First-principles data

amorphous InGaZnO4 of low density (5.24 g/cm³), O atom (neighbours Zn at 1.83 Å (which has 4 O), Zn at 1.95 Å (4 O), In at 2.13 Å (5 O); 2.4 Å from the defect) at interstitial H (charge -1; as H on metal; nearest metals In at 1.8 Å, In at 1.9 Å, Zn at 2.8 Å, Zn at 3.0 Å and Zn at 3.3 Å) / HSE06 on r2SCAN geometries (remark: such values missed their lab check; a learned potential made the glass; usually not the lowest form at this charge; includes a lasting rearrangement of the glass) / ¹⁷O quadrupole coupling C_Q (eQV_zz/h) 5.19 MHz / asymmetry ηQ of the quadrupole coupling tensor 0.12
amorphous In-Ga-O with In:Ga = 3:1, O atom (bonded to 3 In; 3.54 Å from the defect) at an O vacancy (charge 0; the missing O was bonded to 3 In and 1 Ga; nearest metals Ga at 1.6 Å, In at 1.9 Å, In at 2.4 Å, In at 2.5 Å and In at 3.7 Å) / HSE06 on r2SCAN geometries (remark: such values missed their lab check; a learned potential made the glass) / ¹⁷O quadrupole coupling C_Q (eQV_zz/h) 5.98 MHz
amorphous In-Ga-Zn-O (In:Ga:Zn = 1:4:1), O atom (bonded to 1 In and 2 Ga at 1.83 to 2.14 Å) (the 3rd highest in coupling of 3 such), pristine structure from quench run 2 / r²SCAN (remark: such values missed their lab check; a learned potential made the glass) / ¹⁷O quadrupole coupling C_Q (eQV_zz/h) 5.06 MHz / asymmetry ηQ of the quadrupole coupling tensor 0.55
amorphous In-Ga-Zn oxide (In:Ga:Zn = 1:3:6), O atom (bonded to 1 Ga and 3 Zn; 3.30 Å from the defect) at an O vacancy holding two H (charge 0; as two H on metals; the missing O was bonded to 1 Ga and 3 Zn; nearest metals Ga at 1.9 Å, Zn at 2.0 Å, Zn at 2.0 Å, Zn at 2.3 Å and Ga at 3.4 Å) / LAK on r2SCAN geometries (remark: such values missed their lab check; a learned potential made the glass) / ¹⁷O quadrupole coupling C_Q (eQV_zz/h) -3.31 MHz
amorphous In-Ga-Zn-O (In:Ga:Zn = 1:1:2), O atom (bonded to 2 In and 1 Zn; 3.20 Å from the defect) at an O vacancy (charge 0; the missing O was bonded to 2 In and 2 Zn; nearest metals Zn at 1.7 Å, In at 1.7 Å, In at 2.3 Å, Zn at 3.0 Å and Ga at 3.5 Å) / LAK on r2SCAN geometries (remark: such values missed their lab check; a learned potential made the glass; the structure isn't a minimum in HSE06) / ¹⁷O quadrupole coupling C_Q (eQV_zz/h) 5.18 MHz
amorphous Ga-Zn-O with Ga:Zn = 5:1, O atom (bonded to 2 Ga and 1 Zn; 3.66 Å from the defect) at an O vacancy holding one H (charge -1; as H on metal; the missing O was bonded to 3 Ga; nearest metals Ga at 1.6 Å, Ga at 1.8 Å, Ga at 2.1 Å, Ga at 3.4 Å and Ga at 3.4 Å) / LAK on r2SCAN geometries (remark: such values missed their lab check; a learned potential made the glass; metals trap two of the electrons, and in HSE06 such forms are almost never as stable as charge +1) / ¹⁷O quadrupole coupling C_Q (eQV_zz/h) 4.80 MHz
amorphous In-Ga-Zn oxide (In:Ga:Zn = 1:1:4), O atom (of a hydroxyl; neighbours Ga at 1.90 Å (which has 4 O), Zn at 2.04 Å (4 O); H at 0.981 Å; 0.98 Å from the defect) at interstitial H (charge +1; as a hydroxyl; nearest metals Ga at 2.4 Å, Zn at 2.6 Å, In at 2.6 Å, Ga at 3.1 Å and Ga at 3.5 Å) / LAK on r2SCAN geometries (remark: such values missed their lab check; a learned potential made the glass) / ¹⁷O quadrupole coupling C_Q (eQV_zz/h) -5.67 MHz / asymmetry ηQ of the quadrupole coupling tensor 0.73
amorphous In-Ga-Zn-O (In:Ga:Zn = 10:1:1), O atom (bonded to 3 In; to 3 In and 1 Zn without the defect; 2.61 Å from the defect) at an O vacancy (charge +2; the missing O was bonded to 3 In; nearest metals In at 1.9 Å, In at 2.2 Å, In at 2.6 Å, In at 3.5 Å and In at 3.7 Å) / HSE06 on r2SCAN geometries (remark: such values missed their lab check; a learned potential made the glass; the structure isn't a minimum in HSE06; includes a lasting rearrangement of the glass) / ¹⁷O quadrupole coupling C_Q (eQV_zz/h) 5.05 MHz